GaSe₄Cl₃ in P1 by r²SCAN+D4 → formation energy per atom -0.65 eV atom⁻¹
NaCa₄Ge₃ in I4/mcm by r2SCAN → largest atomic magnetic moment 0.06 μ_B, saturation magnetic polarisation Js 0.01 T, absolute value of the spin polarization at EF 27 %
Sc2SnF8 in Cmc21 by r²SCAN+rVV10 → density 3.31 g/cm³, energy relative to competing phases 30 meV/atom, atomization energy per atom 5.47 eV atom⁻¹
Ruddlesden-Popper K₃Zn₂F₇ by r2SCAN → formation energy per atom -2.86 eV atom⁻¹
PbSe in R3m by r²SCAN+rVV10 → formation energy per atom -0.50 eV atom⁻¹; vs experimental value: PbSe (clausthalite, Fm-3m): formation enthalpy = -24.6 kcal/mol
Mn₂VO₅ in C2/c by r²SCAN+U → average volume per atom 12.3 Å³/atom
KInTe₂ in I4/mcm by r²SCAN, on the structure from r²SCAN+rVV10, of the electrons alone → index of refraction computed with r²SCAN 2.621, birefringence Δn (r2SCAN) 0.459
Cs₂HgPb in Cmcm by HSE06 → calculated bandgap 0.70 eV
Fe₂GaO₄ in Imma by r²SCAN+U → formation energy per atom -1.81 eV atom⁻¹
HoPt₂Ge in P6₃/mmc by PBE → average volume per atom 18.8 Å³/atom
Cs₃Rb₂Br₂Cl₃ in P4/mmm by r²SCAN+rVV10 → average volume per atom 34.0 Å³/atom
Li₆SiS₄I₂ in P1 by HSE06 → calculated bandgap 4.39 eV
GaAl4As5 in Cc by r²SCAN+rVV10 → total magnetic moment per atom 0.00 μ_B/atom
(Se₂S₆)(I₂) in P2/c by r²SCAN+D4 → average volume per atom 32.0 Å³/atom
Fe₈Si₃O₁₆ in Cm by r²SCAN+U → calculated bandgap 1.20 eV
Eu₂Ir₂GaSn₃ in Cm by LDA → density 11.06 g/cm³, electronic density of states at the Fermi level N(EF) 0.99 per eV per atom